monoclinic HfO$_{2}$ in P2$_{1}$/c, C–In complex (CO–InHf), charge +3, on the O site with 3 Hf at 2.04 to 2.14 Å, atom: C with 3 O at 1.40 to 1.45 Å, 1 In at 2.15 Å and 2 Hf at 2.77 to 2.82 Å, part of the defect | r2SCAN ΔSCF (remark: such values missed their lab check) | core-level C 1s binding-energy shift (relative to interstitial C at charge +4) -3.14 eV | initial-state part of the C 1s shift (relative to interstitial C at charge +4) -2.36 eV | final-state (screening) part of the C 1s shift (relative to interstitial C at charge +4) -0.78 eV
hafnon (HfSiO$_{4}$), vacancy-mediated C diffusion on the O sublattice, path: the lowest for long-range travel along one line, charge -2 | DD-r2SCAN (remark: a rival form or path lies close; not checked against measurements) | lowest principal value of the saddle's elastic dipole less the ground state's orientation average (positive if it expands the crystal) 6.8 eV | middle principal value of the saddle's elastic dipole less the ground state's orientation average (positive if it expands the crystal) 10.1 eV | highest principal value of the saddle's elastic dipole less the ground state's orientation average (positive if it expands the crystal) 21.0 eV
Al(CH$_{3}$)Cl$_{2}$(ads) → Al(CH$_{3}$)Cl(ads) + Cl(ads) on Al-terminated NiAl(100) | RPBE//rev-vdW-DF2 | activation barrier from the adsorbed reactant 0.22 eV | energy of the transition state relative to the gas-phase reactant -1.49 eV
wurtzite AlN in P63mc, Y on Al's site next to interstitial N, charge +1, spin 1, about C1 symmetry, nucleus: Al with 5 N at 1.85 to 2.30 Å, 2.3 Å from the atom with the most spin | PBEsol on HSE06 geometries (remark: the isotropic part lacks core polarization) | isotropic ²⁷Al hyperfine coupling a 8.29 MHz | axial ²⁷Al hyperfine coupling b (A∥ = a + 2b) 2.27 MHz
OH-terminated α-cristobalite SiO$_{2}$(101) with 4.9 OH nm⁻² as single silanols, reaction O-H* + AlBr3 → O-AlBr2* + HBr (first ligand exchange), cell area 1.63 nm² | rev-vdW-DF2//r2SCAN+rVV10 (remark: r2SCAN+rVV10 missed its lab check on barriers; a lower path may exist) | activation barrier (from the adsorbed state) 0.59 eV | transition-state energy (relative to the separated reactants) -0.93 eV | reverse barrier (from the adsorbed products) 0.55 eV
gas-phase protolysis Pt(CH3)(NH2)(cod) + NH3 → Pt(NH2)2(cod) + CH4, cod: 1,5-cyclooctadiene | PBE0-D3(BJ)//ωB97X-D3(BJ) (remark: the same calculation in ωB97M-V missed its lab check on activation energies) | activation enthalpy at 298 K (from separated reactants, singlet path) 175.8 kJ/mol
reaction NiCl2(g) + 3 SiH2I2(g) → NiSi(s) + 1/2 SiCl4(g) + 3/2 SiI4(g) + 3 H2(g) | rev-vdW-DF2 (remark: this method missed its lab check, putting depositions too far uphill) | electronic reaction energy -4.21 eV | reaction free energy with each gas at 1 bar (200 °C) -4.20 eV | reaction free energy with each gas at 1 bar (300 °C) -4.19 eV | reaction free energy with each gas at 1 bar (400 °C) -4.18 eV
slab of Si(110) whose top-layer atoms are each capped with one H, etch step (*Si)(*SiH)2Si• + CH2F2(g) → (*Si)(*SiH)2SiF + CH2F(g) (the dangling bond taking F from CH2F2), cell area 1.25 nm² | r2SCAN+rVV10 | Si-F distance at the transition state (a bond that the reaction forms) 2.03 Å | F-C distance at the transition state (a bond that the reaction breaks) 1.70 Å | lower bound on the transition state's imaginary frequency 710 cm-1
cubic diamond (C), Mg–N complex (MgC–NC), charge 0, spin 1/2, about Cs symmetry, nucleus: C with 4 C at 1.48 to 1.55 Å, 1.48 Å from the atom with the most spin | r2SCAN on HSE06 geometries | net spin on the atom (in its Voronoi cell) -0.001 electrons
amorphous In-Ga oxide (In:Ga = 2:1), In atom (bonded to 5 O and 1 H; to 6 O without the defect; 2.07 Å from the defect) at an O vacancy holding one H (charge -1; as H on metal; the missing O was bonded to 3 In and 1 Ga; nearest metals In at 1.9 Å, Ga at 2.1 Å, In at 2.1 Å, In at 2.6 Å and In at 3.3 Å) | LAK on r2SCAN geometries (remark: such values missed their lab check, which had only other elements; a learned potential made the glass; the structure isn't a minimum in HSE06; it may ionize in a larger cell; metals trap two of the electrons, and in HSE06 such forms are almost never as stable as charge +1) | quadrupole coupling C_Q of ¹¹⁵In -202 MHz
triply charged cation [Cr(C$_{3}$H$_{4}$N$_{2}$)$_{2}$(H$_{2}$O)$_{4}$]³⁺ in water, octahedral, quartet, ligand bound by 2 ring N, protonated at ring N ×2; ligand, in any protonation state: imidazole | ωB97M-V/SMD//B3LYP-D4 with 12 explicit outer waters | total intrinsic atomic orbital charge on the outer waters 0.77 e
perovskite BaZrO3 with 1 Ga for Zr and 1 Ta for Zr in 8 formula units, lowest arrangement found, stress-free, space group P4/m | r2SCAN+rVV10 (remark: not checked against measurements; its symmetry isn't settled) | effective coordination number of Zr 6 | largest displacement of Zr from its ideal site 0.00 Å | mean bond length of Ta 2.000 Å | shortest bond of Ta 1.993 Å | effective coordination number of Ta 6 | largest displacement of Ta from its ideal site 0.00 Å
Ti in place of one N atom 4.3 Å below the TiN(100) surface, Ti relaxes off the site | BEEF-vdW on rescaled rev-vdW-DF2 geometries (remark: the same calculation in rev-vdW-DF2 missed its lab check on pure metals; run without spin, though it may be magnetic) | substitution energy (Ti taken from solid Ti, N returned to gaseous NH3 minus 3/2 H2) 8.37 eV
tetragonal (P42/nmc) HfO2 with Y on 6.25% of the cation sites and compensating vacancies on 1.56% of the O sites, clamped to the polar phase's (001) plane at 0% biaxial strain, in its own lowest orientation, one quasi-random Hf30Y2O63 cell | r2SCAN+rVV10 (remark: the tetragonal cell is distorted, and is tetragonal only on average) | effective coordination number of Y 7.1 | mean bond length of Y 2.304 Å | mean bond length of Hf 2.128 Å | mean bond length of O 2.137 Å
amorphous Ga-Zn oxide (Ga:Zn = 1:5), O atom (neighbours Zn at 1.90 Å (which has 4 O), Zn at 1.94 Å (4 O), Zn at 1.95 Å (4 O), Zn at 1.99 Å (4 O)), defect-free, quenched sample 7, 1 eV broadening, energy scale calibrated to ZnO's measured peak | r2SCAN with a full core hole (remark: such values missed their lab check; a learned potential made the glass) | onset of the O K-edge absorption (where the cross-section reaches 0.25 Mb) 532.13 eV | centroid of the O K-edge absorption (over 528 to 548 eV) 539.10 eV | peak energy of the O K-edge absorption (1st of 3 peaks) 534.4 eV | peak energy of the O K-edge absorption (2nd of 3 peaks) 537.9 eV | peak energy of the O K-edge absorption (3rd of 3 peaks) 545.5 eV
Re in P6$_{3}$/mmc, In substitutional (InRe) | PBEsol on r2SCAN geometries (remark: not checked against measurements) | solution energy (against bulk In) 1.66 eV
fluorinated α-Al$_{2}$O$_{3}$(0001) (15.3 bridging F/nm²) after adsorption of 4.4 HF/nm², 1.37 nm² supercell | r2SCAN+rVV10 (remark: a rebuilt layer, which a real surface needn't reach) | mean Bader charge (added H bonded to 1 O) 0.65 e | mean H-O bond length (added H bonded to 1 O) 0.979 Å
In$_{2}$O$_{3}$ in the amorphous phase, O atom (bonded to 4 In; 3.01 Å from the defect) at an O vacancy with one H 3.3 Å away (charge -1; as H on metal; the missing O was bonded to 3 In; the metals nearest to the vacant site are In at 1.4 Å, In at 1.9 Å, In at 2.3 Å, In at 3.1 Å and In at 3.8 Å) | LAK on r2SCAN geometries (remark: such values missed their lab check; a learned potential made the glass; metals trap two of the electrons, and in HSE06 such forms are almost never as stable as charge +1) | quadrupole coupling C_Q of ¹⁷O -1.02 MHz
POF$_{3}$_ads on rhodium (100) | detailed balance with unit sticking on r2SCAN+rVV10//rev-vdW-DF2 (remark: the same calculation in rev-vdW-DF2 missed its lab check on binding energies) | log10 of the desorption rate constant in s⁻¹ (200 °C) 5.8 | log10 of the desorption rate constant in s⁻¹ (300 °C) 7.7 | log10 of the desorption rate constant in s⁻¹ (400 °C) 8.9
Pd in place of one Rh atom 0.2 Å below the Al/Rh-terminated RhAl(110) surface | rev-vdW-DF2 | height of Pd above the clean surface's top atoms -0.13 Å | displacement of Pd from the lattice site 0.06 Å | distance from Pd to the nearest Al 2.55 Å | distance from Pd to the nearest Rh 2.97 Å | Bader charge of Pd -1.45 e | largest displacement of a host atom 0.05 Å
strontium-doped Hf$_{0.75}$Zr$_{0.25}$O$_{2}$, antipolar orthorhombic phase (Pbca), 6.25% of cation sites doped, 3.12% of oxygen sites vacant as compensation, cell and ions relaxed to zero stress, single Hf$_{23}$Zr$_{7}$Sr$_{2}$O$_{62}$ SQS cell | r2SCAN+rVV10 (remark: not checked against measurements) | energy relative to the polar Pca21 phase -27.8 meV per formula unit
amorphous GaZnO_x (Ga/Zn = 2/1), Zn atom (bonded to 4 O; 3.26 Å from the defect) at an O vacancy (charge +2; the missing O was bonded to 3 Ga; nearest metals Ga at 2.7 Å, Ga at 2.7 Å, Ga at 3.3 Å, Zn at 3.3 Å and Ga at 3.3 Å) | r2SCAN (remark: not checked against measurements; a learned potential made the glass; without the cell's charged background, about 0.2 eV higher per unit of positive charge; with the core hole its sign may differ) | initial-state Zn 1s binding-energy shift (relative to its element's mean in the defect-free film) 0.38 eV | initial-state Zn 1s binding-energy shift (relative to the same atom without the defect) -0.21 eV
monolayer of MoS2, one impact of a neutral 25 eV F atom, incident along the normal, on a line that passes 1.44 Å from S at the top and 1.89 Å from S at the top, slab at 0 K, depths below the host's highest atom, negative above it | r2SCAN molecular dynamics (remark: one trajectory, not a mean) | gain in potential energy (at 281.6 fs) 4.09 eV
amorphous In-Ga-Zn-O (In:Ga:Zn = 3:2:1), Ga atom (neighbours O at 1.84, 1.84 and 1.95 Å; H at 1.60 Å; nearest metal Zn at 2.83 Å; 1.6 Å from the defect) at an O vacancy holding one H (charge +1; as H on metal; the missing O was bonded to 1 In, 1 Ga and 2 Zn; nearest metals Ga at 1.9 Å, Zn at 2.3 Å, In at 2.5 Å, Zn at 2.6 Å and Ga at 3.2 Å) | HSE06 on r2SCAN geometries (remark: such values missed their lab check; a learned potential made the glass; includes a lasting rearrangement of the glass) | quadrupole coupling C_Q of ⁷¹Ga -21.8 MHz | field-gradient asymmetry η 0.82
near-interface Ga-O bond (regular, non-defective) in SiO$_{2}$ on polar-face GaN, 0.0 Å into the GaN from interface 1, the Ga face, (0001), of GaN against SiO2, total charge 0, reaction: among the atoms of Ga-O + HF, a step that breaks Ga-O, Ga-F and O-H and forms Ga-F, Ga-O and O-H | HISS (remark: one path at one site in one model; not checked against measurements) | reaction energy (final less initial state) -0.69 eV
monoclinic ZrO$_{2}$ in P2$_{1}$/c, Ge–Mg complex (GeZr–MgZr), charge -1, spin 1/2, about C1 symmetry, nucleus: Zr with 7 O at 2.04 to 2.29 Å, 6.69 Å from the atom with the most spin | DD-PBE0 on HSE06 geometries (remark: this charge is never the stable one) | quadrupole coupling eQVzz/h of ⁹¹Zr -24.5 MHz | net spin on the atom (in its Voronoi cell) 0.000 electrons
amorphous InGaZnO4, O atom (bonded to 2 In and 2 Ga; 3.30 Å from the defect) at an O vacancy with one H 2.3 Å away (charge +1; as H on metal; the missing O was bonded to 1 In, 1 Ga and 2 Zn; the metals nearest to the vacant site are Ga at 2.0 Å, Zn at 2.2 Å, Zn at 2.4 Å, In at 3.0 Å and Ga at 3.1 Å) | HSE06 on r2SCAN geometries (remark: such values missed their lab check; a learned potential made the glass; the sign means little, as η is near 1) | quadrupole coupling C_Q of ¹⁷O 3.24 MHz
aqueous Al-N scission with HF as the etching species (Al(OH)F(H$_{2}$O)-NHAl(OH)$_{2}$(H$_{2}$O) cluster for AlN), 3 additional explicit water molecules, 1 M etchant, pathway in which the metal first binds the incoming group | ωB97M-V/SMD//B3LYP-D4 (remark: this method missed its lab check; includes the metal's uptake of water; the metal may hold too few waters; forms with a further bridge, which can be much lower, were left out) | electronic energy of the reactant complex relative to the separated reactants -111.3 kJ/mol | electronic energy of the first transition state relative to the separated reactants (Al-F forms) -72.9 kJ/mol | electronic energy of the intermediate relative to the separated reactants (with the bond whole and a new group other than water on the metal) -134.0 kJ/mol | electronic energy of the second transition state relative to the separated reactants (Al-N breaks) -68.9 kJ/mol | electronic energy of the product complex relative to the separated reactants -172.1 kJ/mol
amorphous In-Ga-Zn-O (In:Ga:Zn = 1:3:2), Zn atom (bonded to 4 O at 1.86 to 2.01 Å), quenched structure 6, no defects | HSE06 on r2SCAN geometries (remark: such values missed their lab check; a learned potential made the glass) | quadrupole coupling C_Q of ⁶⁷Zn -24.4 MHz
Rh in place of one Si atom in the top plane of the Ru/Si-terminated CsCl-type RuSi(110) surface | rev-vdW-DF2 | height of Rh above the clean surface's top atoms 0.13 Å | displacement of Rh from the lattice site 0.13 Å | distance from Rh to the nearest Si 2.63 Å | distance from Rh to the nearest Ru 2.67 Å | Bader charge of Rh -0.23 e | largest displacement of a host atom 0.31 Å
Al(CH3)2Cl adsorbed on Al-terminated RuAl(100) precovered with 2.5 acac per nm², 1.61 nm² cell, acac: acetylacetonate | rev-vdW-DF2 | net Bader charge on the adsorbate -0.06 e | work function change on adsorption 0.13 eV | highest harmonic wavenumber of the adsorbate 3006 cm-1
glassy AlOF, ligand transfer F* + AlCl3 → Cl* + AlFCl2, which hands Cl to a top Al atom (originally bonded to 4 F and 2 O), 1.39 nm² supercell | rev-vdW-DF2//r2SCAN+rVV10 (remark: not checked against measurements; one site of one small amorphous model; the starting site has a lower form) | adsorption energy before reaction (negative if bound) -1.45 eV | reaction energy (from the separated reactants to the separated products) 0.08 eV | reaction energy (from the separated reactants to the adsorbed products, before desorption) -1.44 eV | desorption energy of the gaseous product 1.51 eV